The reaction P-O + HF → P-F + H-O of one molecule with one P-O bond in PSG with a cation fraction P/(P + Si) of 1/9 (model Si32P4O74) (at one 1.56 Å bond picked as typical, with the attacked P bonded to 4 O, and the leaving O to 1 P and 1 Si at an angle of 143° to the bond, at the transition state) was studied in r2SCAN+rVV10 (remark: the glass is a bond-switching model; other bonds change too; the highest of 3 saddles; the H passes by way of another atom; a higher saddle may lie on the way), where its q_Bader(attacked P) equals 3.78 e, its Bader charge of the leaving oxygen equals -1.52 e, its Bader charge on the F atom of the molecule equals -0.81 e and its partial charge (Bader) on the transferred H equals 0.68 e. Within r2SCAN+rVV10, the reaction P=O + NH3 → P(NH2)-OH of one molecule with one P=O bond in B/P co-doped amorphous silica (3 B and 2 P per 14 Si, Si28B6P4O75 supercell) (at one 1.45 Å bond picked as typical, with the attacked P bonded to O at 1.45, O at 1.56, O at 1.57 and O at 1.58 Å, and the double bond's O to 1 P, at the transition state) (remark: the glass is a bond-switching model) is found to have a q_Bader(attacked P) of 3.72 e, a Bader charge of the double-bond O of -1.41 e, a Bader charge on the N atom of the molecule of -1.40 e and a partial charge (Bader) on the transferred H of 0.58 e.